Within r2SCAN, SrAg2GaSn (I4mm) is found to have a N(E) within ~0.4 eV of E_F of 0.407 states/eV per atom.

Within LDA, neutral antisite Sr on the La sublattice (Sr_La) (next to 1 La, 12 Rh and 3 Sr) in SrLa3Rh8 (R3m) (36-atom simulation cell) is found to have a N(E) within ~0.4 eV of E_F of 0.883 states/eV per atom.